Computed values

RbGeSbBr6 (P312, no. 149), neutral Rb_i, 27-atom supercell, elemental reference states by HSE06 (remark: doubtful: the cell's symmetry or starting geometry may have kept it from a lower structure) => formation energy E_f -1.12 eV
CaH2O2 (P-3m1), neutral Ca vacancy, 45-atom cell, from the pure elements by r2SCAN+D3(BJ) => formation energy E_f 11.30 eV
H8CdCuO4Cl4 (P-1, no. 2), neutral Cd_i, 36-atom supercell, elemental reference states by r2SCAN (remark: doubtful: it includes the strain energy of another functional's geometry) => formation energy E_f -0.80 eV
Hf3Se4Te2 (P3m1, no. 156), neutral V_Se (site 1 of 4), 36-atom supercell, elemental reference states by TM (remark: doubtful: it includes the strain energy of another functional's geometry) => formation energy E_f 4.27 eV
yttrium indium aluminum nitride (Y2InAlN4) (Pm, no. 6), neutral V_N (site 4 of 4), 32-atom supercell, elemental reference states by vdW-DF (remark: doubtful: it includes the strain energy of another functional's geometry) => formation energy E_f 2.23 eV
Pt2Pd8Sn (P-1), neutral Pd vacancy (site 1 of 4), 33-atom cell, from the pure elements by PET-MAD-S 1.6 (machine-learned potential) => formation energy E_f 1.21 eV
La4Ag2O (I4/mmm), neutral H interstitial, 35-atom cell, from the pure elements by r2SCAN+rVV10+SOC (remark: doubtful: it includes the strain energy of another functional's geometry) => formation energy E_f -0.65 eV
beryllium mercury sulfide (BeHg3S4) (Cm, no. 8), neutral V_Hg (site 2 of 3), 32-atom supercell, elemental reference states by HSE06 (remark: doubtful: it includes the strain energy of another functional's geometry) => formation energy E_f 3.21 eV
Au-Cu compound Au5Cu7 (C2/m, no. 12), neutral O_i, Au-rich limit, 36-atom supercell by r2SCAN+rVV10 (remark: doubtful: it includes the strain energy of another functional's geometry) => formation energy E_f -0.51 eV
Ba-Pt-In compound BaPt4In (F-43m, no. 216), neutral V_In, 24-atom supercell, elemental reference states by r2SCAN+SOC => formation energy E_f 0.72 eV
scandium gallium nitride (Sc7Ga3N2) (Cmmm, no. 65), neutral V_N, 24-atom supercell, elemental reference states by r2SCAN+SOC (remark: doubtful: it includes the strain energy of another functional's geometry) => formation energy E_f 5.17 eV
In5Al2N2P5 (Imm2, no. 44), neutral P_N (next to 2 Al and 2 In), 28-atom supercell, elemental reference states by LDA (remark: doubtful: it includes the strain energy of another functional's geometry) => formation energy E_f -0.01 eV